DFT results

MnCo4Ni3 in P-4m2, +2% strain applied along the [001] axis by PBEsol -> atomic volume 11 Å³ per atom
Ir2Pd2GeSi in P3m1 by MACE-MPA-0 (machine-learned potential) -> atomic volume 15 Å³ per atom